Computed values

crystal & space group & functional & result \\
\hline
SnIrNb6 & Pm-3, #200 & r2SCAN meta-GGA & Sn 5p electron count per atom (filled states) 2.8; occupied Sn 5p band center relative to the Fermi level -3.73 eV \\
Na3CrSiO7C & P2_1/m, #11 & r2SCAN+U & separation of the two highest valence bands in the VBM spin channel 0.05 eV \\
Rh4NdB4 & P4_2/nmc, #137 & r2SCAN meta-GGA & single-crystal elastic constant C11 434 GPa; single-crystal elastic constant C12 140 GPa; single-crystal elastic constant C13 146 GPa; single-crystal elastic constant C33 402 GPa; single-crystal elastic constant C44 73.5 GPa; single-crystal elastic constant C66 104 GPa \\
KLiP2O6 & C2/c & r2SCAN meta-GGA & hole effective mass at 15° from [101] 21 m0 \\
Cr2AlS4 & Fd-3m, #227 & r2SCAN meta-GGA & imaginary dielectric function ε2 (interband only) at 0.5 eV 23; imaginary dielectric function ε2 (interband only) at 0.75 eV 10; imaginary dielectric function ε2 (interband only) at 1 eV 1.3; imaginary dielectric function ε2 (interband only) at 1.25 eV 0.19; imaginary dielectric function ε2 (interband only) at 1.5 eV 0.07; imaginary dielectric function ε2 (interband only) at 2 eV 1.6 \\
Sn2Ag2Ba & I4/mmm, #139 & r2SCAN meta-GGA & absorption cross section per unit volume of a small sphere in water from 400 to 700 nm 29 μm²/μm³; absorption cross section per unit volume of a small sphere in water from 700 to 1350 nm 4.5 μm²/μm³ \\
Sr2CuO2Br2 & I4/mmm & r2SCAN+U+rVV10 & formation enthalpy -2.25 eV per atom \\
C18H20N6O10 & C2 & r2SCAN+rVV10 & average QTAIM charge of C 0.33 e; average QTAIM charge of H 0.30 e; average QTAIM charge of O -0.94 e; average QTAIM charge of N -0.44 e \\
Ni5GeTe2 & I4/mmm, #139 & r2SCAN+rVV10 & mean Bader atomic volume of nickel 11.3 Å3; mean Bader atomic volume of germanium 12.5 Å3; mean Bader atomic volume of tellurium 29.1 Å3 \\
Ag4Ca7Sr3 & C2/m, #12 & r2SCAN meta-GGA & DOS at the Fermi level 0.83 per eV per atom \\
NpCeN3 & Pnma, #62 & r2SCAN meta-GGA & magnitude of ms(Ce) with SOC 0.71 Bohr magnetons; magnitude of ms(Np) with SOC 1.10 Bohr magnetons; total spin magnetization with SOC 1.90 μB per formula unit \\
Pt3V12Si & Pmmm, #47 & r2SCAN meta-GGA & calculated band gap 0.00 eV \\